compound, symmetry, case, theory, remark, result
InSbTe₄, No. 12, "(0 1 0) facet, slab thickness = 4.3 Å", PBEsol, -, IP 4.21 eV
Ag₃SnSe₃, No. 148, "Ga at the Sn position (Ga_Sn), substitution level 1/4", optB86b-vdW, "doubtful: the cells may differ in a second way, such as a distortion that only some of them made, so their differences needn't come from the stated change", N(E) within ~0.4 eV of E_F 0.260 states/eV per atom
Y₂TeSe, No. 99, "neutral Se vacancy defect (Vac_Se), 32-site supercell", HSE06, -, N(E) within ~0.4 eV of E_F 0.415 states/eV per atom
L12-ordered Fe₃Pt, -, "Ru at the Fe position (Ru_Fe), substitution level 1/24", LDA, -, N(E) within ~0.4 eV of E_F 1.573 states/eV per atom; DOS spin polarization near E_F 4.24 %; net spin magnetic moment per cell 51.75 μ_B; maximum local spin moment 2.343 μ_B